Computed values

Cu₂Al₂TeS₃ [C2] by r²SCAN → ρ_calc 4.14 g/cm3, formation energy with respect to competing phases 46 meV per atom, cohesive energy (E_coh) 4.05 eV/atom